Simulation summary

compound; space group; case; theory; remark; result
Sr2MgAlIn2; Cm; +2.25% uniaxial strain along [010], other dimensions held; PBEsol+D3(BJ); -; density of states within about 0.2 eV of the Fermi level 0.441 states/eV per atom
InAlS2; I4/mcm; -; AM05; -; density of states within about 0.2 eV of the Fermi level 0.066 states/eV per atom
Fe2Co3Ge; P-3m1; -3% uniaxial strain along [0001]; rev-vdW-DF2; -; "density of states within about 0.2 eV of the Fermi level 0.921 states/eV per atom; spin polarisation near the Fermi level -59.94 %; largest spin moment on one atom 2.737 μB"
RuRhPtAl3; Amm2; -; GGA-PBEsol; -; "density of states within about 0.2 eV of the Fermi level 0.218 states/eV per atom; shear modulus (Hill average) 111.8 GPa; Young's modulus (Hill average) 286.0 GPa; Poisson's ratio (Hill average) 0.279; longitudinal speed of sound in a polycrystal 6.065 km/s; transverse speed of sound in a polycrystal 3.361 km/s"
Ti6In2N; P-3m1; -; HSE12s; -; density of states within about 0.2 eV of the Fermi level 0.867 states/eV per atom
monoclinic Pt3Ni2; C2/m; keeping the Rh3Ni2 lattice; HSE; doubtful: the cell isn't fully relaxed; "density of states within about 0.2 eV of the Fermi level 0.353 states/eV per atom; spin polarisation near the Fermi level -35.38 %; largest spin moment on one atom 1.184 μB"
rhombohedral niobium indium carbide (Nb2InC); R-3m; keeping the Zr2InC lattice; HSE; -; "density of states within about 0.2 eV of the Fermi level 0.592 states/eV per atom; mean Fermi velocity 4.323 10⁵ m/s"
hexagonal W4NiGaC2; P-6m2; keeping the V4NiGaC2 lattice; MS1; -; density of states within about 0.2 eV of the Fermi level 0.735 states/eV per atom
ScAg; Cmcm; -; r²SCAN; -; "density of states within about 0.2 eV of the Fermi level 0.720 states/eV per atom; mean Fermi velocity 2.792 10⁵ m/s; Drude plasma energy (mean over directions) 3.032 eV; resistivity times mean free path, ρλ (mean over directions) 19.20 10⁻¹⁶ Ω m²"
BaRhIrSn2; I-4m2; -; SG4; -; "density of states within about 0.2 eV of the Fermi level 0.412 states/eV per atom; shear modulus (Hill average) 41.87 GPa; Young's modulus (Hill average) 107.0 GPa; elastic constant C11 139.4 GPa; elastic constant C12 63.60 GPa; elastic constant C13 57.41 GPa"
CrB-type YGe; -; [100] axis strained by -3.6%, remaining dimensions unchanged; HSE; -; "density of states within about 0.2 eV of the Fermi level 0.415 states/eV per atom; mean Fermi velocity 5.587 10⁵ m/s; uniaxial stress, positive in tension -6.102 GPa"
tetragonal NbAg4; I4/m; -; LDA; -; density of states within about 0.2 eV of the Fermi level 0.963 states/eV per atom
tetragonal BaMg2Cu2; I4/mmm; -; r²SCAN; -; "density of states within about 0.2 eV of the Fermi level 0.523 states/eV per atom; Drude plasma energy (mean over directions) 4.927 eV; Drude plasma energy (in the basal plane) 4.940 eV; Drude plasma energy (along c) 4.902 eV; resistivity times mean free path, ρλ (mean over directions) 13.92 10⁻¹⁶ Ω m²; resistivity times mean free path, ρλ (in the basal plane) 13.79 10⁻¹⁶ Ω m²"
1T-titanium diselenide; -; +3.6% uniaxial strain parallel to [11-20]; LDA; -; "density of states within about 0.2 eV of the Fermi level 0.335 states/eV per atom; mean Fermi velocity 4.049 10⁵ m/s; energy relative to the unstrained cell 7.884 meV/atom; uniaxial stress, positive in tension 3.882 GPa"
orthorhombic SnCSi; Imm2; +1.2% isotropic strain within the (001) plane; r2SCAN+SOC; -; "density of states within about 0.2 eV of the Fermi level 0.156 states/eV per atom; energy relative to the unstrained cell 2.743 meV/atom; mean in-plane stress, positive in tension 2.079 GPa"
tetragonal TaZn3; P4/mmm; -; HSE; -; "density of states within about 0.2 eV of the Fermi level 0.203 states/eV per atom; shear modulus (Hill average) 65.51 GPa; Young's modulus (Hill average) 165.9 GPa; elastic constant C11 225.3 GPa; elastic constant C12 67.49 GPa; elastic constant C13 91.26 GPa"
BaGa4Zn3; P4/mmm; -; SG4; -; density of states within about 0.2 eV of the Fermi level 0.397 states/eV per atom
tetragonal Sr2CuZnO4; P4/mmm; -1% isotropic strain within the (001) plane; HSE; -; "density of states within about 0.2 eV of the Fermi level 0.065 states/eV per atom; energy relative to the unstrained cell 2.188 meV/atom; mean in-plane stress, positive in tension -2.233 GPa"
monoclinic Cu2In; C2/c; (010) plane strained biaxially by +2.4%, remaining dimensions unchanged; r²SCAN; -; "density of states within about 0.2 eV of the Fermi level 0.277 states/eV per atom; energy relative to the unstrained cell 12.59 meV/atom; mean in-plane stress, positive in tension 5.200 GPa"
MgLu3O; Pmmm; on the lattice of MgSc3O; r2SCAN+D3(BJ); -; density of states within about 0.2 eV of the Fermi level 0.605 states/eV per atom
orthorhombic PdAg5; Cmmm; (100) plane strained biaxially by +2.4%, remaining dimensions unchanged; r2SCAN+D3(BJ)-ATM; -; "density of states within about 0.2 eV of the Fermi level 0.248 states/eV per atom; energy relative to the unstrained cell 14.11 meV/atom; mean in-plane stress, positive in tension 5.316 GPa"
SrPt2Zn3; P6/mmm; +3.38% shear strain between [11-20] and [1-100]; GGA-PBEsol; -; "density of states within about 0.2 eV of the Fermi level 0.348 states/eV per atom; energy relative to the unstrained cell 2.802 meV/atom; shear stress 1.447 GPa"
orthorhombic Pt5Pd; Cmmm; -; LDA; -; density of states within about 0.2 eV of the Fermi level 1.737 states/eV per atom
rhombohedral Li2Hg2PSb; R3m; -1% uniaxial strain parallel to [1-100]; BLYP; -; density of states within about 0.2 eV of the Fermi level 0.100 states/eV per atom
ZnVN2; R-3m; -; TM; -; "density of states within about 0.2 eV of the Fermi level 0.619 states/eV per atom; mean Fermi velocity 2.763 10⁵ m/s"
LiBC; P-6m2; -; PBEsol+D3(BJ); -; density of states within about 0.2 eV of the Fermi level 0.051 states/eV per atom
monoclinic TaNbV3; Cm; P = 9 GPa; optB86b-vdW; -; density of states within about 0.2 eV of the Fermi level 1.475 states/eV per atom
tetragonal NiRh2Ga3; P4/mmm; -; HSE; -; density of states within about 0.2 eV of the Fermi level 0.281 states/eV per atom
BaPt2Ga2; I4/mmm; -; r²SCAN; -; "density of states within about 0.2 eV of the Fermi level 0.508 states/eV per atom; Drude plasma energy (mean over directions) 5.402 eV; Drude plasma energy (in the basal plane) 6.116 eV; Drude plasma energy (along c) 3.570 eV; resistivity times mean free path, ρλ (mean over directions) 12.49 10⁻¹⁶ Ω m²; resistivity times mean free path, ρλ (in the basal plane) 9.793 10⁻¹⁶ Ω m²"
hexagonal CaCuP; P63/mmc; -; WC; -; density of states within about 0.2 eV of the Fermi level 0.145 states/eV per atom
monoclinic SbTe2; C2/m; keeping the AsTe2 lattice; BEEF-vdW; -; density of states within about 0.2 eV of the Fermi level 0.472 states/eV per atom
tetragonal TiMoWAl; P4mm; -; HISS+SOC; -; "density of states within about 0.2 eV of the Fermi level 0.346 states/eV per atom; mean Fermi velocity 3.845 10⁵ m/s"